Simulation summary

With r2SCAN meta-GGA, we obtain for Ir₄Al₃Si (Im3̄m, No. 229) a magnetic moment of 0.1 μB per atom.
Calculations on double perovskite La₂MgIrO₆ with r2SCAN meta-GGA yield a magnetic moment of 0.0 μB per atom.
With r2SCAN meta-GGA, we obtain for MgBe₄N₃ (P3̄1m, No. 162) a magnetic moment of 0.0 μB per atom.
With r2SCAN meta-GGA, we obtain for BaZrO₂Te (P4mm, No. 99) a magnetic moment of 0.0 μB per atom.
Calculations on PbGe6O14 (C2/m) with r2SCAN+rVV10 yield a magnetic moment of 0.0 μB per atom.
Calculations on Cs₄NaIn₂TaS₈ (P4₂/nmc, No. 137) with r2SCAN+rVV10 yield a magnetic moment of 0.0 μB per atom.
With r2SCAN+rVV10, we obtain for CsSr5N10 (P4/mmm) a magnetic moment of 0.1 μB per atom.
With r2SCAN+rVV10, we obtain for Ti₂Bi (I4/mmm, No. 139) (remark: the magnetic order is undecided) a magnetic moment of 0.0 μB per atom.
With r2SCAN meta-GGA, we obtain for KTa₄W₈N₁₆ (P3̄m1, No. 164) a magnetic moment of 0.0 μB per atom.
Calculations on BaY₂Hf₄Te₁₂ (C2/m, No. 12) with r2SCAN meta-GGA yield a magnetic moment of 0.0 μB per atom.
Calculations on Ta4AlC3 (P63/mmc) with r2SCAN meta-GGA yield a magnetic moment of 0.0 μB per atom.
With HSE06 hybrid DFT, we obtain for Al2HfO5 (Cmcm) a magnetic moment of 0.0 μB per atom.
Calculations on Ce₃Pd₄H₁₂ (Im3̄m, No. 229) with r2SCAN meta-GGA (remark: the magnetic order is undecided) yield a magnetic moment of 0.0 μB per atom.
Calculations on Y₅Ir₃ (P6₃/mcm, No. 193) with r2SCAN meta-GGA yield a magnetic moment of 0.0 μB per atom.
Calculations on SrZr2CN2 (P-3m1) with r2SCAN meta-GGA yield a magnetic moment of 0.0 μB per atom.
With r2SCAN meta-GGA, we obtain for Ta₈CoPt₇Ga₈ (F4̄3m, No. 216) a magnetic moment of 0.0 μB per atom.
With r2SCAN meta-GGA, we obtain for TlAgMgCdSe₄ (P222₁, No. 17) a magnetic moment of 0.0 μB per atom.
Calculations on Nb2CI2 (P-3m1) with r2SCAN+D4 yield a magnetic moment of 0.0 μB per atom.
With r2SCAN meta-GGA, we obtain for Sc₂ZrTlP₂S₂ (P6₃/mmc, No. 194) a magnetic moment of 0.0 μB per atom.
Calculations on Sc₅ZrN₄ (C2/m, No. 12) with r2SCAN meta-GGA yield a magnetic moment of 0.0 μB per atom.
Calculations on WN2 (Fd-3m) with r2SCAN meta-GGA yield a magnetic moment of 0.0 μB per atom.
With r2SCAN meta-GGA, we obtain for ordered Sr₀.₅Ca₀.₅O (I4₁/amd, No. 141) a magnetic moment of 0.0 μB per atom.
With r2SCAN meta-GGA, we obtain for CdTa₂₇WSi₈N₄₀ (R3m, No. 160) a magnetic moment of 0.0 μB per atom.
With r2SCAN meta-GGA, we obtain for CoNi₄Cu₁₁ (R3̄m, No. 166) (remark: the magnetic order is undecided) a magnetic moment of 0.3 μB per atom.
Calculations on CoAlO₃ (R3̄, No. 148) with HSE06 hybrid DFT yield a magnetic moment of 0.0 μB per atom.
Calculations on ZrZn2Al (P4/mmm) with r2SCAN meta-GGA yield a magnetic moment of 0.0 μB per atom.
Calculations on Li₂MgCl₄ (Fd3̄m, No. 227) with r2SCAN+rVV10 yield a magnetic moment of 0.0 μB per atom.
Calculations on SnV2O7 (Pa-3) with r2SCAN+U yield a magnetic moment of 0.0 μB per atom.
With r2SCAN meta-GGA, we obtain for FeNi₈Ga₃ (Immm, No. 71) a magnetic moment of 0.0 μB per atom.
Calculations on Ti₃V₂Re₄Pd (P4/mmm, No. 123) with r2SCAN meta-GGA yield a magnetic moment of 0.0 μB per atom.
Calculations on calcium ferrite-type SrIn₂O₄ with HSE06 hybrid DFT yield a magnetic moment of 0.0 μB per atom.
Calculations on V₄Si₃O₁₆ (I4̄3d, No. 220) with r2SCAN+U yield a magnetic moment of 0.0 μB per atom.